{"compound": "Pd3P2S8", "space_group": "#164", "method": "rev-vdW-DF2", "ΔEf [eV per atom]": -0.32}
{"compound": "orthorhombic CaBr2", "experiment": "formation enthalpy = -682.8 kJ/mol", "method": "r2SCAN", "ΔEf [eV per atom]": -2.31}
{"compound": "NaYTe4O10", "space_group": "P42/nbc", "method": "PBEsol", "ΔEf [eV per atom]": -1.62}
{"compound": "orthorhombic LaGaO3", "space_group": "Pnma", "method": "HSE06+D3", "ΔEf [eV per atom]": -2.93}
{"compound": "beta-GaS", "space_group": "P63/mmc", "experiment": "formation enthalpy = -209.3 kJ/mol, or -1.085 eV/atom (298 K)", "method": "PBE", "ΔEf [eV per atom]": -0.65}
{"compound": "cesium cadmium gold sulfide CsCdAuS2", "space_group": "#67", "method": "rev-vdW-DF2", "ΔEf [eV per atom]": -0.78}
{"compound": "AgInTe2", "space_group": "I-42d", "experiment": "formation enthalpy = -123 kJ/mol, or -0.3187 eV/atom", "method": "HSE06", "ΔEf [eV per atom]": -0.42}
{"compound": "orthorhombic perovskite ScAlO3", "method": "PBE", "ΔEf [eV per atom]": -3.23}
{"compound": "Be2SiO4", "space_group": "R-3", "experiment": "formation enthalpy = -2149.3 kJ/mol (phenacite, 298 K)", "method": "MACE-MPA-0 (a learned potential that was trained on PBE), at its own relaxed structure and not DFT's", "ΔEf [eV per atom]": -2.73}
{"compound": "WOF4", "space_group": "#2", "experiment": "WOF4 (C2/m): formation enthalpy = -1394.4 kJ/mol, or -2.4087 eV/atom (298.15 K)", "method": "vdW-DF3-opt2", "ΔEf [eV per atom]": -2.68}
{"compound": "ScAg2 intermetallic", "space_group": "#139", "method": "r2SCAN+D3", "ΔEf [eV per atom]": -0.30}
{"compound": "ThOSe", "space_group": "P4/nmm", "method": "PBE", "ΔEf [eV per atom]": -2.90}